{"compound": "GaAl3N4", "space_group": "P-43m, cubic", "system": "-1.5% biaxial strain in the (111) plane", "method": "PBEsol on HSE06 bands with spin–orbit coupling", "electron mobility at 300 K (mean over directions) [cm²/(V s)]": 463.4, "electron mobility at 300 K (in the strained plane, on average) [cm²/(V s)]": 445.4, "electron mobility at 300 K (normal to the strained plane) [cm²/(V s)]": 499.4, "hole mobility at 300 K (in the strained plane, on average) [cm²/(V s)]": 51.94, "experiment": "Al0.75Ga0.25N (alloy, P63mc): electron mobility = 23.3 cm²/(V s) (film, 8.1e+18 carriers per cm³, n-type, Si-doped)"}
{"compound": "Ga2AlP2As", "space_group": "P3m1, trigonal", "system": "+2.4% biaxial strain in the (0001) plane", "method": "PBEsol on HSE06 bands with spin–orbit coupling", "electron mobility at 300 K (mean over directions) [cm²/(V s)]": 567.6, "electron mobility at 300 K (in the strained plane, on average) [cm²/(V s)]": 834.2, "electron mobility at 300 K (normal to the strained plane) [cm²/(V s)]": 34.44, "hole mobility at 300 K (mean over directions) [cm²/(V s)]": 365.6, "hole mobility at 300 K (in the strained plane, on average) [cm²/(V s)]": 158.6, "hole mobility at 300 K (normal to the strained plane) [cm²/(V s)]": 779.5}
{"compound": "3R-MoTe2", "space_group": "R3m", "system": "+1.5% biaxial strain in the (0001) plane", "method": "PBEsol on HSE06 bands with spin–orbit coupling", "remark": "doubtful", "electron mobility at 300 K (mean over directions) [cm²/(V s)]": 111.5, "electron mobility at 300 K (in the strained plane, on average) [cm²/(V s)]": 166.7, "electron mobility at 300 K (normal to the strained plane) [cm²/(V s)]": 1.076, "hole mobility at 300 K (normal to the strained plane) [cm²/(V s)]": 28.83}
{"compound": "Zn2OS", "space_group": "I-42d, tetragonal", "method": "PBEsol on HSE06 bands with spin–orbit coupling", "electron mobility at 300 K (mean over directions) [cm²/(V s)]": 405.2, "electron mobility at 300 K (in the basal plane) [cm²/(V s)]": 402.4, "electron mobility at 300 K (along c) [cm²/(V s)]": 411.0, "electron mobility at 300 K (in the strained plane, on average) [cm²/(V s)]": 406.7, "electron mobility at 300 K (normal to the strained plane) [cm²/(V s)]": 402.4, "hole mobility at 300 K (mean over directions) [cm²/(V s)]": 17.17}
{"compound": "BeCdSeTe", "space_group": "Pmm2, orthorhombic", "system": "+1% uniaxial strain along [001]", "method": "PBEsol on HSE06 bands with spin–orbit coupling", "electron mobility at 300 K (mean over directions) [cm²/(V s)]": 477.0, "electron mobility at 300 K (along the stress) [cm²/(V s)]": 484.9, "electron mobility at 300 K (across the stress, on average) [cm²/(V s)]": 473.1, "hole mobility at 300 K (mean over directions) [cm²/(V s)]": 122.6, "hole mobility at 300 K (along the stress) [cm²/(V s)]": 86.61, "hole mobility at 300 K (across the stress, on average) [cm²/(V s)]": 140.6}
{"compound": "GaAlTeS", "space_group": "P3m1, trigonal", "system": "-1.6% biaxial strain in the (0001) plane", "method": "PBEsol on HSE06 bands with spin–orbit coupling", "electron mobility at 300 K (mean over directions) [cm²/(V s)]": 52.04, "electron mobility at 300 K (in the strained plane, on average) [cm²/(V s)]": 47.98, "electron mobility at 300 K (normal to the strained plane) [cm²/(V s)]": 60.16}
{"compound": "zinc silicate", "space_group": "I-42m, tetragonal", "system": "+1% uniaxial strain along [001]", "method": "PBEsol on HSE06 bands with spin–orbit coupling", "electron mobility at 300 K (mean over directions) [cm²/(V s)]": 91.16, "electron mobility at 300 K (along the stress) [cm²/(V s)]": 93.46, "electron mobility at 300 K (across the stress, on average) [cm²/(V s)]": 90.01}
{"compound": "wurtzite boron phosphide", "space_group": "P63mc, hexagonal", "system": "+0.8% uniaxial strain along [11-20]", "method": "PBEsol on HSE06 bands with spin–orbit coupling", "remark": "doubtful", "electron mobility at 300 K (mean over directions) [cm²/(V s)]": 2627, "electron mobility at 300 K (along the stress) [cm²/(V s)]": 2269, "electron mobility at 300 K (across the stress, on average) [cm²/(V s)]": 2806, "hole mobility at 300 K (mean over directions) [cm²/(V s)]": 2970, "hole mobility at 300 K (along the stress) [cm²/(V s)]": 2046, "hole mobility at 300 K (across the stress, on average) [cm²/(V s)]": 3431, "experiment": "unstrained BP (sphalerite, low-temperature, F-43m): hole mobility = 70 cm²/(V s) (298 K); unstrained BP (zincblende, F-43m): electron mobility = 120 cm²/(V s)"}